crystal, symmetry, system, functional, remark, result, expt.
cubic aluminum indium phosphide (Al3InP4), P-43m, -, B3LYP, -, calculated VBM–CBM gap 3.0 eV, -
tetragonal zirconium zinc germanide (ZrZn2Ge), P4/mmm, -, SevenNet-0 (machine-learned potential), -, frequency of the lowest Γ-point optical mode (negative values denote imaginary frequencies) 63.02 cm⁻¹, -
rhombohedral indium aluminum oxide (InAlO3), R3c, +0.5% biaxial strain parallel to (10-10), GGA-PBE, -, CBM effective mass 0.27 m0, -
hexagonal tantalum niobium nitride (Ta2NbN3), P-62m, -0.5% biaxial strain parallel to (0001), PET-MAD-S 1.6 (machine-learned potential), -, strain energy per atom 1.123 meV atom⁻¹; mean in-plane stress (negative in compression) -3.374 GPa, -
monoclinic GeSi5N8, Pm, under uniaxial strain of -0.75% in the [001] direction, GFN1-xTB (tight binding), -, strain energy per atom 0.449 meV atom⁻¹; uniaxial tensile stress (negative in compression) -1.637 GPa, -
Hg2AsF, R3m, -, SevenNet-0 (machine-learned potential), doubtful: it relaxed to a cell whose proportions differ from the given one's by over 8%, mean atomic volume 22 Å^3/atom, -
monoclinic titanium niobium nitride (Ti2Nb3N5), C2/m, under uniaxial strain of +2% in the [100] direction, PET-MAD-S 1.6 (machine-learned potential), -, strain energy per atom 2.849 meV atom⁻¹; uniaxial tensile stress (negative in compression) 4.443 GPa, -
hexagonal chromium monotelluride, -, -, DFT-LDA, not the ground state, net magnetization 0.0 Bohr magnetons per atom, saturation moment per atom 1.25 μB (0 K)
FeSi-type ruthenium monosilicide, -, -, GGA-PBE, -, mean atomic volume 13 Å^3/atom, -
Mg2CdZnO4, Pm, -, PET-MAD-S 1.6 (machine-learned potential), -, mean atomic volume 13 Å^3/atom, -
cubic RuMn intermetallic, Pm-3m, -, WC, -, ΔE_f 0.1 eV/atom, -
cubic sodium platinum hydride (Na2PtH6), Fm-3m, +3% biaxial strain parallel to (001), HSE06@PBE, -, calculated lowest direct bandgap 5.231 eV, -